Q: What does PBEsol ΔSCF on r2SCAN+rVV10 geometries give for a surface O atom (bonded to H and 3 La; 0.2 Å below the adsorbate-free surface's top heavy atom) beside reacted SiHCl3 (split into Cl2HSi (on O) and Cl (on La)) on hydroxyl-covered hexagonal La$_2$O$_3$(0001) bearing 10.0 OH groups per square nanometer (coverage 0.83 × 10¹⁴ cm⁻²) (remark: its lab check passed, but had no case like this; one of several forms of this termination; the surface is metastable, as it has a lower form; the substrate's O line converged slowly; other products may be lower; a little less sure, as it converged slowly)?
A: The O 1s chemical shift referenced to the substrate's own O 1s line is 1.77 eV.

Task: estimate the r2SCAN ΔSCF result for a defect pair of an Al monovacancy and N at the O position (VAl–NO) in rhombohedral perovskite AlLaO$_3$ (charge +2, atom: O with 1 N at 1.28 Å and 4 La at 2.67 to 3.00 Å, 1.3 Å from the defect) (remark: such values missed their lab check; less sure, as charge may have moved towards the hole).
Answer: O 1s binding energy shift with respect to the pristine bulk 3.61 eV and final-state relaxation contribution to the O 1s BE shift from the perfect-lattice value -0.51 eV

Task: estimate the all-electron r2SCAN ΔSCF on r2SCAN+rVV10 geometries result for an O atom (bonded to Cr; one of 2 alike) of gaseous dichlorodioxochromium (CrO2Cl2) (isolated molecule).
Answer: O 1s chemical shift referenced to the oxygen atom bonded to 2 H in the free H$_2$O molecule -1.12 eV

Task: estimate the PBEsol ΔSCF on r2SCAN+rVV10 geometries result for an O atom (in a molecule with no bond to the surface; bonded to C and Si; one of 2 alike) of intact adsorbed (3-aminopropyl)triethoxysilane on SiO$_2$(101) (α-cristobalite, single SiOH: 4.9 nm⁻²) (coverage 0.61 × 10¹⁴ cm⁻²) (remark: not checked against measurements).
Answer: core-level O 1s binding-energy shift (relative to O bonded to C and Si in gaseous APTES) 0.11 eV

Q: What does PBEsol ΔSCF on HSE06 geometries give for an O atom (bonded to 1 Al at 1.81 Å and 2 Ga at 1.91 Å; 1.9 Å from the defect's centre; 0.3 Å into the amorphous Al2O3 from the interface) at a Ga dangling bond (backed by two As and one O) (charge 0; spin moment 1 μB; 0.5 Å into the GaAs from the interface) in a stack of Al$_2$O$_3$ on the Ga-terminated GaAs(001) surface (remark: atoms' shifts narrowly missed their lab check; one small model of the interface; the mean of any spin-split line)?
A: The oxygen 1s binding energy minus its average over the interior of the amorphous Al$_2$O$_3$ lacking the defect is -1.21 eV.

Task: estimate the r2SCAN ΔSCF on HSE06 geometries result for an O atom (bonded to 4 Hf at 2.05 to 2.63 Å; 1.7 Å into the amorphous HfO2 from the interface) in a stack of amorphous InGaZn$_4$O$_7$ capped with amorphous HfO$_2$ (remark: atoms' shifts narrowly missed their lab check; one small model of the interface).
Answer: ΔE$_B$(O 1s) referenced to the average line position inside the a-HfO$_2$ layer 0.40 eV

Q: What does HSE06 ΔSCF give for an O atom (bonded to 2 Ga at 1.85 Å and 1 Zn at 1.92 Å; 2.8 Å from the defect's centre; 1.4 Å into the amorphous InGa3Zn2O8 from the interface) at interstitial O (charge -2; 0.8 Å into the amorphous InGa3Zn2O8 from the interface) in a stack of amorphous InGa$_3$Zn$_2$O$_8$ capped with amorphous Al$_2$O$_3$ (remark: atoms' shifts narrowly missed their lab check; one small model of the interface; includes a wider rearrangement of the stack; atoms move off their sites)?
A: The oxygen 1s binding energy minus its average over the interior of the amorphous InGa$_3$Zn$_2$O$_8$ lacking the defect is -1.01 eV.

Q: What does HSE06 ΔSCF on r2SCAN geometries give for an O atom (neighbours Zn at 1.91 Å (which has 3 O), In at 2.09 Å (5 O), In at 2.10 Å (6 O); 3.07 Å from the defect) at an O vacancy with one H 3.0 Å away (charge -1; as H on metal; the missing O was bonded to 2 Ga and 1 Zn; the metals nearest to the vacant site are Zn at 1.8 Å, In at 2.0 Å, In at 2.5 Å, Ga at 3.3 Å and Ga at 3.5 Å) in amorphous 2:3:1 indium-gallium-zinc oxide (remark: not checked against measurements; a learned potential made the glass; metals trap two of the electrons, and in HSE06 such forms are almost never as stable as charge +1; includes a lasting rearrangement of the glass; without the cell's charged background, about 0.2 eV higher per unit of positive charge)?
A: The O 1s core-level binding energy shift relative to the O average in the defect-free film is -1.15 eV.

Task: estimate the r2SCAN ΔSCF on r2SCAN+rVV10 geometries result for an O atom (in a molecule with no bond to the surface; bonded to H and C; donating an H bond to O) of intact adsorbed hexafluoroacetylacetone (enol) on non-crystalline Si$_3$N$_4$ functionalized with NH$_2$ at 4.3 groups/nm² and NH at 4.3 groups/nm² (coverage 0.86 × 10¹⁴ cm⁻²) (remark: not checked against measurements; one small patch, and a learned potential made the glass; the surface is metastable, as it has a lower form; at best metastable, as a reacted form is lower; less sure, as electrons probably drifted into a level that the hole pulls down; a charge-transfer final state, so the main line may lie higher).
Answer: O 1s XPS chemical shift vs. O bonded to H and C in gaseous hexafluoroacetylacetone -2.31 eV and final-state (screening) part of the O 1s shift (relative to O bonded to H and C in gaseous Hhfac) -1.83 eV

Task: estimate the LAK ΔSCF on r2SCAN geometries result for the O atom (of those within 4 Å) whose 1s level changes most at an O vacancy (charge 0) in amorphous Ga-Zn oxide (Ga:Zn = 5:1) (remark: not checked against measurements; a learned potential made the glass; some sites include a lasting rearrangement of the glass).
Answer: avg. ΔBE(O 1s) (32 sites, vs. mean O BE of the defect-free film) -0.40 eV, O 1s BE shift vs. the defect-free film's O mean (lowest of 32 sites) -1.39 eV, shift in O 1s core-electron binding energy (ΔCEBE) from the O average of the film without defects, maximum of 32 sites 0.46 eV, 1-standard-deviation spread of the O 1s XPS chemical shift over 32 sites 0.53 eV, average O 1s binding energy shift of the 3 O atoms coordinated by 2 Ga, with respect to the O average in the defect-free film -0.97 eV and mean core-level binding-energy shift ΔE$_B$ of O 1s (14 sites bonded to 2 Ga and 1 Zn, zero at the O average of the defect-free film) -0.30 eV

Q: What does HSE06 ΔSCF give for an O atom (bonded to 3 Zn at 1.92 to 2.09 Å and 1 In at 2.10 Å; 2.9 Å from the defect's centre; 0.2 Å into the amorphous InGaZnO4 from the interface) at an O vacancy with added F (charge +1; 0.9 Å into the amorphous InGaZnO4 from the interface) in a stack of amorphous HfO2 on amorphous InGaZnO4 (remark: atoms' shifts narrowly missed their lab check; one small model of the interface; includes a wider rearrangement of the stack)?
A: The ΔE$_B$(O 1s) relative to the same atom in the defect-free system is 0.76 eV.

Task: estimate the HSE06 ΔSCF result for an O atom (bonded to 2 Si at 1.65 to 1.66 Å with an angle of 144°; 6.9 Å from the defect's centre; 0.1 Å into the Si from the Si/SiO2 interface at the channel's upper face) at interstitial H (charge -1; 2.7 Å into the amorphous SiO2 from the SiO2/ZrO2 interface nearest the channel's upper face) in a stack of ZrO$_2$/SiO$_2$/Si(001) (remark: atoms' shifts narrowly missed their lab check; one small model of the interface; includes this model's interface dipole).
Answer: O 1s binding energy shift with respect to the average peak position within the amorphous SiO$_2$ on top of the channel without the defect -1.05 eV

Q: What does r2SCAN ΔSCF give for an O atom (neighbours Zn at 1.93 Å (which has 4 O), Ga at 1.94 Å (4 O), Ga at 1.96 Å (5 O); 3.5 Å from the defect) at interstitial H (charge -1; as H on metal; nearest metals Ga at 1.5 Å, Zn at 2.1 Å, Ga at 2.7 Å, Zn at 2.9 Å and Ga at 3.1 Å) in a-GaZnO (Ga:Zn = 1:1) (remark: not checked against measurements; a learned potential made the glass; usually not the lowest form at this charge; without the cell's charged background, about 0.2 eV higher per unit of positive charge)?
A: The O 1s core-level binding energy shift relative to the O average in the defect-free film is -0.68 eV.

Q: What does LAK ΔSCF on r2SCAN geometries give for an O atom (neighbours Ga at 1.93 Å (which has 3 O), Zn at 1.98 Å (4 O), Zn at 2.02 Å (4 O), Zn at 2.05 Å (4 O); 3.9 Å from the defect) at an O vacancy holding one H (charge -1; as H on metal; the missing O was bonded to 1 Ga and 3 Zn; nearest metals Ga at 1.8 Å, Zn at 2.0 Å, Zn at 2.0 Å, Zn at 2.6 Å and In at 3.3 Å) in amorphous 1:3:6 indium-gallium-zinc oxide (remark: not checked against measurements; a learned potential made the glass; it may ionize in a larger cell; metals trap two of the electrons, and in HSE06 such forms are almost never as stable as charge +1; without the cell's charged background, about 0.2 eV higher per unit of positive charge)?
A: The O 1s core-level binding energy shift relative to the O average in the defect-free film is -0.34 eV.

Task: estimate the LAK ΔSCF on r2SCAN geometries result for an O atom (of a hydroxyl; neighbours Zn at 2.05 Å (which has 4 O), In at 2.16 Å (5 O), In at 2.51 Å (6 O); H at 0.988 Å; 0.99 Å from the defect) at two interstitial H from a split H2 (charge 0; as one H on metal and a hydroxyl; the metals nearest to either H are Zn at 1.7 Å, Zn at 1.8 Å, Zn at 2.2 Å, In at 2.6 Å and In at 2.8 Å) in amorphous In-Ga-Zn oxide (In:Ga:Zn = 2:1:3) (remark: a learned potential made the glass).
Answer: O 1s core-level binding energy shift relative to the O average in the defect-free film 1.65 eV

Q: What does r2SCAN ΔSCF on HSE06 geometries give for an O atom (bonded to 2 Si at 1.71 to 1.76 Å and 1 Zr at 2.16 Å; 1.5 Å from the defect's centre; 0.7 Å into the amorphous SiO2 from the interface) at an O vacancy (charge +2; 0.3 Å into the amorphous Hf0.5Zr0.5O2 from the interface) in a stack of amorphous Hf0.5Zr0.5O2 on amorphous SiO2 (remark: atoms' shifts narrowly missed their lab check; one small model of the interface; includes a wider rearrangement of the stack; atoms move off their sites)?
A: The ΔE$_B$(O 1s) relative to the same atom in the defect-free system is 3.36 eV.